- dissociation of adsorbed SiH3OH into adsorbed SiH2OH and H on Ru(0001): optB88-vdW//rev-vdW-DF2 (remark: the same calculation in rev-vdW-DF2 missed its lab check; it probably has a faster way to split; no saddle was found on the path; a reactant or product has no intact minimum) energy of the highest point on the proposed path relative to the gas-phase reactant -2.51 eV
- dissociation of adsorbed SiH3F into adsorbed SiH2F and H on Rh(111): rev-vdW-DF2 (remark: this method missed its lab check; it probably has a faster way to split; no saddle was found on the path; a reactant or product has no intact minimum; further bonds break past the saddle) energy of the highest point on the proposed path relative to the gas-phase reactant -0.13 eV
- the reaction Si2H6* → SiH3SiH2* + H* on Mo(110) precovered with 2.7 N(CH3)2 per nm², 1.12 nm² cell: r²SCAN+rVV10//rev-vdW-DF2 (remark: the same calculation in rev-vdW-DF2 missed its lab check on clean surfaces' barriers; no saddle was found on the path; a reactant or product has no intact minimum; further bonds break past the saddle) energy of the highest point on the proposed path relative to the gas-phase reactant -0.24 eV
- dissociation of adsorbed AlHF2 into adsorbed AlF2 and H on Ir(111): rev-vdW-DF2 (remark: this method missed its lab check; no saddle was found on the path) energy of the highest point on the proposed path relative to the gas-phase reactant -2.39 eV
- dissociation of adsorbed Si2H6 into 2 adsorbed SiH3 on the Si-terminated TaSi2(10-12) surface: optB88-vdW//rev-vdW-DF2 (remark: the same calculation in rev-vdW-DF2 missed its lab check; it probably has a faster way to split; no saddle, as the path falls straight to the products) energy of the highest point on the proposed path relative to the gas-phase reactant -0.86 eV
- reaction Al(CH3CH(CH3)O)(CH3)2* → Al(CH3CH(CH3)O)(CH3)* + CH3* on Al-terminated Al3Ti(110): RPBE//rev-vdW-DF2 (remark: no saddle, as the path falls straight to the products; a reactant or product has no intact minimum) energy of the highest point on the proposed path relative to the gas-phase reactant -0.67 eV
- reaction HCl* → Cl* + H* on N-terminated ε-TaN(10-11): optB88-vdW//rev-vdW-DF2 (remark: the same calculation in rev-vdW-DF2 missed its lab check; no saddle, as the path falls straight to the products; a reactant or product has no intact minimum) energy of the highest point on the proposed path relative to the gas-phase reactant -0.94 eV